Task: estimate the BEEF-vdW result for In$_2$NP (P3m1) (at p = 1.5 GPa).
Answer: min. optical phonon freq. at Γ (imag. as negative) 32.11 cm-1

Q: What does rVV10 give for AlSiTe$_3$ (P$\bar{3}$1m)?
A: The V/N is 29.9 Å³ per atom.

Q: What does r²SCAN give for HP-Bi2O3 (P31c) (+0.8% biaxial strain in the (0001) plane) (remark: without LO-TO splitting)?
A: The highest Γ-point phonon frequency is 564 cm-1.

Q: What does PBEsol give for KGaSiSeS3 (P1)?
A: The min. optical phonon freq. at Γ (imag. as negative) is 50.00 cm-1, the mean high-frequency relative permittivity is 4.766 and the n$_{avg}$ (long-wavelength limit, mean over directions) is 2.183.